Simulation summary

hydroxylated (-111) surface of monoclinic HfO2 with 2.3 terminal OH/nm² and 2.3 bridging OH/nm², band of the O-H stretch of OH bonded to two Hf (one mode per cell) at the reacting site after the step OH* + EtSH → SEt* + H2O, computational cell 1.3 nm² in area by PBEsol (remark: such values missed their lab check in r2SCAN+rVV10; the product may have lower forms) -> harmonic wavenumber 3678 cm-1
(101)-oriented alpha-cristobalite SiO2 with 4.9 Q3 Si-OH surface sites per nm², band of the Si-O stretch of OH bonded to Hf and Si (mixed with the motion of the slab's own bonds; one mode per cell) at the reacting site after the step O-H* + HfBr4 → O-HfBr3* + HBr, computational cell 1.6 nm² in area by rev-vdW-DF2 (remark: such values missed their lab check in r2SCAN+rVV10; the product may have lower forms; less sure, as it couples to atoms that were held) -> harmonic wavenumber 795 cm-1
Si(110) surface with all other sites capped by H, band of the wag of SiH2 bonded to Cl and Si (one mode per cell) at the reacting site before the step SiH2Cl* → SiH* + HCl(g) (at two bonded surface atoms (Si-SiH2Cl and Si-H)), computational cell 1.3 nm² in area by PBEsol -> harmonic wavenumber 753 cm-1
β-Si3N4(0001) with 6.0 NH2/nm² and 6.0 NH/nm², band of the rock of NH2 bonded to Si (4 modes per cell) at the reacting site before the step N-H* + Hf(MeCp)2Me(OMe) → N-Hf(MeCp)2(OMe)* + CH4, computational cell 1.5 nm² in area by PBEsol (remark: such values missed their lab check in r2SCAN+rVV10) -> harmonic wavenumber (intensity-weighted mean) 864 cm-1